formula, system, method, remark, static relative permittivity ε_r (lowest principal value), median eigenvalue of the static permittivity tensor ε_s, largest principal static dielectric constant
rutile TiO2 with 2 Al for Ti and 1 O vacancy in 16 formula units, "lowest arrangement found, (001) film at -2% biaxial strain, space group Fmm2, the ideal rutile cell's axes a ≤ b, single domain at 0 K and fixed strain", LDA, "the same calculation in r2SCAN+rVV10 missed its lab check; the rutile cell can't hold a distortion that may lower it; functionals disagree over twofold along one direction; functionals disagree on whether it's polar; the cell is polar, so this may be a frozen ferroelectric's response; undoped rutile TiO2 comes out much too soft", 58.2, 73.1, 270
perovskite BaTiO3 with 6 Zr for Ti in 8 formula units, "one quasi-random cell, stress-free, space group Cmc21, pseudocubic axes a ≤ b ≤ c, single domain at 0 K and fixed strain", LDA, "the same calculation in r2SCAN+rVV10 missed its lab check; the cell is polar, so this may be a frozen ferroelectric's response", 44.3, 85.4, 95.8
oxygen-deficient Ga-doped rutile TiO2 (2 Ti-site Ga and 1 O vacancy in 8 f.u.), "lowest arrangement found, stress-free, space group Cm, the ideal rutile cell's axes a ≤ b, single domain at 0 K and fixed strain", LDA, "the same calculation in r2SCAN+rVV10 missed its lab check; functionals disagree on whether it's polar; the cell is polar, so this may be a frozen ferroelectric's response; undoped rutile TiO2 comes out much too soft", 50.7, 81.8, 175
"(Y, Nb) co-doped BaTiO3 perovskite (1 Y and 1 Nb on Ti sites per 8 f.u.)", "lowest arrangement found, stress-free, space group Cm, pseudocubic axes a ≤ b ≤ c, single domain at 0 K and fixed strain", r2SCAN+rVV10 with PBEsol's Born charges and ε∞, "this method missed its lab check; the cell is polar, so this may be a frozen ferroelectric's response", 22.3, 38.7, 50.0
rutile-type TiO2 with 1 Al and 1 Sb substituted on the Ti sublattice per 16-formula-unit cell, "lowest arrangement found, stress-free, space group Fmm2, the ideal rutile cell's axes a ≤ b, single domain at 0 K and fixed strain", LDA, "the same calculation in r2SCAN+rVV10 missed its lab check; functionals disagree over twofold along one direction; the cell is polar, so this may be a frozen ferroelectric's response; undoped rutile TiO2 comes out much too soft", 131, 145, 225
SrTiO3 (perovskite) with vacancy concentrations of 1/8 V_Sr and 1/8 V_O per formula unit, "lowest arrangement found, stress-free, space group Cm, pseudocubic axes a ≤ b ≤ c, single domain at 0 K and fixed strain", PBEsol, "the same calculation in r2SCAN+rVV10 missed its lab check; functionals disagree on whether it's polar; the cell is polar, so this may be a frozen ferroelectric's response; omits the quantum motion that keeps real SrTiO3 non-polar", 66.1, 94.9, 243
defective CaTiO3 in the perovskite structure with 2 H_int and 1 calcium vacancy per 8-formula-unit cell, "lowest arrangement found, stress-free, space group P1, pseudocubic axes a ≤ b ≤ c, single domain at 0 K and fixed strain", PBEsol, "the same calculation in r2SCAN+rVV10 missed its lab check; the cell is polar, so this may be a frozen ferroelectric's response; r2SCAN+rVV10 overestimates undoped CaTiO3's permittivity", 39.7, 91.2, 165
(001)-oriented anatase TiO2/ZrO2 superlattice, "1 and 1 cation planes in turn, stress-free, space group C2, the ideal anatase cell's axes a ≤ b, single domain at 0 K and fixed strain", r2SCAN+rVV10 with PBEsol's Born charges and ε∞, "this method missed its lab check; the cell is polar, so this may be a frozen ferroelectric's response", 14.5, 23.6, 73.1